Computed values

Task: estimate the r²SCAN molecular dynamics result for one impact of a neutral 15 eV He atom on uncovered W(100) substrate (incident along the normal, on a line that passes 0.70 Å from W at the top and 1.57 Å from W 1.5 Å below the top, slab at 0 K) (remark: not checked against measurements; one trajectory, not a mean).
Answer: residual broken-bond count in the slab 0.00

Task: estimate the PBEsol molecular dynamics result for one impact of a neutral 50 eV Ar atom on uncovered Cu(111) substrate (incident along the normal, on a line that passes 0.71 Å from Cu at the top and 1.90 Å from Cu at the top, slab at 0 K) (remark: not checked against measurements; one trajectory, not a mean).
Answer: number of the slab's bonds left broken (between the atoms that remain, after relaxing) 10 and number of new bonds in the slab (between the atoms that remain, after relaxing) 5

Task: estimate the r²SCAN molecular dynamics result for one impact of a neutral 15 eV Ar atom on bare monoclinic HfO2(-111) (incident along the normal, aimed at a point 0.1 Å from the middle of the widest gap between the top atoms, on a line that passes 0.30 Å from O 2.0 Å below the top and 1.78 Å from Hf 1.5 Å below the top, slab at 0 K) (remark: not checked against measurements; one trajectory, not a mean).
Answer: residual broken-bond count in the slab 0.00

Task: estimate the r²SCAN molecular dynamics result for one impact of a neutral 25 eV Ar atom on Cl:Si0.5Ge0.5(100)-2×1 with one terminal Cl on each of the two atoms of every dimer (incident along the normal, on a line that passes 0.53 Å from Cl 2.0 Å above the top and 1.22 Å from Ge at the top, slab at 0 K) (remark: not checked against measurements; one trajectory, not a mean).
Answer: number of the slab's bonds left broken (between the atoms that remain, after relaxing) 4 and number of new bonds in the slab (between the atoms that remain, after relaxing) 9

Q: What does r²SCAN molecular dynamics give for one impact of a neutral 25 eV H atom on bare Mo(110) (incident along the normal, aimed at a point 0.1 Å from the highest Mo atom, on a line that passes 0.10 Å from Mo at the top and 1.47 Å from Mo 2.1 Å below the top, slab at 0 K) (remark: not checked against measurements; one trajectory, not a mean; leaves out the loss to the electrons, which may be larger)?
A: The residual broken-bond count in the slab is 0.00.

Task: estimate the r²SCAN molecular dynamics result for one impact of a neutral 6.8 eV Xe atom on uncovered Pt(111) substrate (incident at 30° from the normal, on a line that passes 1.53 Å from Pt at the top and 1.72 Å from Pt at the top, slab at 0 K) (remark: not checked against measurements; one trajectory, not a mean).
Answer: residual broken-bond count in the slab 0.00

Q: What does r²SCAN molecular dynamics give for one impact of a neutral 48 eV Ar atom on graphite(0001) (incident along the normal, aimed at a point 0.1 Å from the highest C atom, on a line that passes 0.10 Å from C at the top and 1.36 Å from C at the top, slab at 0 K) (remark: not checked against measurements; the whole top sheet rose, which only so small a cell allows; one trajectory, not a mean)?
A: The residual broken-bond count in the slab is 0.00.

Q: What does r²SCAN molecular dynamics give for one impact of a neutral 50 eV Ar atom on Si(100)-(2×1), with one Cl on each dimer atom (incident at 55° from the normal, on a line that passes 1.76 Å from Cl 1.9 Å above the top and 0.50 Å from Cl 1.9 Å above the top, slab at 0 K) (remark: not checked against measurements; one trajectory, not a mean)?
A: The number of the slab's bonds left broken (between the atoms that remain, after relaxing) is 4 and the number of new bonds in the slab (between the atoms that remain, after relaxing) is 4.

Task: estimate the r²SCAN molecular dynamics result for one impact of a neutral 15 eV Ar atom on rearranged form of amorphous SiO2 with F (incident along the normal, on a line that passes 0.56 Å from F 1.4 Å below the top and 0.92 Å from Si 2.3 Å below the top, slab at 0 K) (remark: not checked against measurements; a longer run might end differently; one trajectory, not a mean; a learned potential made the glass).
Answer: residual broken-bond count in the slab 0.00

Q: What does r²SCAN molecular dynamics give for one impact of a neutral 5 eV H atom on structurally rearranged amorphous Si3N4 surface bearing NH2 and NH groups (incident along the normal, on a line that passes 1.12 Å from N 4.2 Å below the top and 0.41 Å from Si 5.2 Å below the top, slab at 0 K) (remark: not checked against measurements; one trajectory, not a mean; a learned potential made the glass)?
A: The residual broken-bond count in the slab is 0.00.

Q: What does r²SCAN molecular dynamics give for one impact of a neutral 35 eV Ar atom on one-layer-thick 2D MoS2 (incident along the normal, aimed at a point 0.1 Å from the middle of the widest gap between the top atoms, on a line that passes 1.73 Å from S at the top and 1.87 Å from S at the top, slab at 0 K) (remark: not checked against measurements; one trajectory, not a mean)?
A: The residual broken-bond count in the slab is 0.00.